Calculated properties

SiSn (Pmma) / SCAN (remark: without LO-TO splitting) / highest zone-center phonon frequency: 417 cm⁻¹
C₂ScTa (P6₃/mmc) / PET-OMat-S (machine-learned potential) (remark: without LO-TO splitting) / highest zone-center phonon frequency: 617 cm⁻¹
MgO₆Sb₂ (Cmmm) / MACE-MPA-0 (machine-learned potential) (remark: without LO-TO splitting) / highest zone-center phonon frequency: 757 cm⁻¹
C₂CuInO₆ (R-3) / SevenNet-l3i5 (machine-learned potential) (remark: without LO-TO splitting) / highest zone-center phonon frequency: 1307 cm⁻¹
LuTaO4 (Cmmm), on the lattice of ScTaO4 / PBEsol (remark: without LO-TO splitting) / highest zone-center phonon frequency: 885 cm⁻¹
HfGeO4 (P-4m2) / SevenNet-l3i5+D3(BJ) (machine-learned potential) (remark: without LO-TO splitting) / highest zone-center phonon frequency: 740 cm⁻¹
BaPd2As2 (P4/mmm) / PET-OMat-S (machine-learned potential) (remark: doubtful: it relaxed to a cell whose proportions differ from the given one's by over 8%; without LO-TO splitting) / highest zone-center phonon frequency: 209 cm⁻¹
Pb2ZrTiO6 (Pmm2) / PBE (remark: without LO-TO splitting) / highest zone-center phonon frequency: 729 cm⁻¹
AuCoTe₄ (P2₁/c) / PET-OMat-S (machine-learned potential) (remark: without LO-TO splitting) / highest zone-center phonon frequency: 192 cm⁻¹
Cd₃SeTe₂ (P3m1) / bond-order (force field) (remark: without LO-TO splitting) / highest zone-center phonon frequency: 211 cm⁻¹
gamma AlTi, +2% uniaxial strain parallel to [100] / EAM (force field) (remark: without LO-TO splitting) / highest zone-center phonon frequency: 408 cm⁻¹
GaIn₃P₄ (P-43m), at the lattice parameters of In₃GaAs₄ / PBE (remark: doubtful; without LO-TO splitting) / highest zone-center phonon frequency: 272 cm⁻¹
Cu₂SeTe (P-6m2), -1.6% uniaxial strain parallel to [0001] / PET-OMAD-S (machine-learned potential) (remark: without LO-TO splitting) / highest zone-center phonon frequency: 196 cm⁻¹
F₅LiNa₄ (I4/mmm) / PET-MAD-S 1.6 (machine-learned potential) (remark: without LO-TO splitting) / highest zone-center phonon frequency: 476 cm⁻¹
CuPdSn₂ (Pnnm) / MACE-MPA-0 (machine-learned potential) (remark: without LO-TO splitting) / highest zone-center phonon frequency: 207 cm⁻¹
La2TiScO6 (P4/mmm) / MACE-MPA-0 (machine-learned potential) (remark: without LO-TO splitting) / highest zone-center phonon frequency: 673 cm⁻¹
CuKN₂W (P-4m2) / PET-OMat-S (machine-learned potential) (remark: without LO-TO splitting) / highest zone-center phonon frequency: 485 cm⁻¹
AuCuTe₄V₂ (P-6m2) / PET-OMat-S (machine-learned potential) (remark: without LO-TO splitting) / highest zone-center phonon frequency: 262 cm⁻¹
TaSbV2O10 (P4) / SevenNet-l3i5 (machine-learned potential) (remark: doubtful; without LO-TO splitting) / highest zone-center phonon frequency: 951 cm⁻¹
Cr₅N₆Ta (C2/m) / MACE-MPA-0 (machine-learned potential) (remark: without LO-TO splitting) / highest zone-center phonon frequency: 498 cm⁻¹
CoNiC4 (R-3m) / PET-OMat-S (machine-learned potential) (remark: without LO-TO splitting) / highest zone-center phonon frequency: 586 cm⁻¹
HgMgTe₄Zn₂ (P-4m2), -1.5% uniaxial strain parallel to [100] / r2SCAN (remark: without LO-TO splitting) / highest zone-center phonon frequency: 286 cm⁻¹
VSe2, sheet / SevenNet-0 (machine-learned potential) (remark: without LO-TO splitting) / highest zone-center phonon frequency: 256 cm⁻¹
C₂SiZr (R3m), (0001) biaxial strain, ε = +1.5% / PBE (remark: without LO-TO splitting) / highest zone-center phonon frequency: 741 cm⁻¹